DFT results

| crystal | space group | method | electron effective mass [m0] |
|---|---|---|---|
| Ti3Pt2NiGe3 | P3m1 | HSEsol+SOC | 1.50 |